Simulation summary

formula & space group & functional & volume [Å3/atom] \\
\hline
Sn2VO6 & P21 & r²SCAN+U+rVV10 & 11.2 \\